{"compound": "Pd₂CuSn", "space_group": "P4/mmm", "system": "neutral Sn antisite on the Cu site, 32-atom cell, from the pure elements", "method": "PBEsol", "formation energy [eV]": 1.0}
{"compound": "ZrTi₂O₆", "space_group": "C2", "system": "neutral Zr vacancy, 36-atom cell, from the pure elements", "method": "r²SCAN", "remark": "doubtful: it includes the strain energy of another functional's geometry", "formation energy [eV]": 16.2}